formula; symmetry; theory; density of states within about 0.4 eV of the Fermi energy [states/eV per atom]
CuAlMo2S8; P2; DFT-r2SCAN; 0.501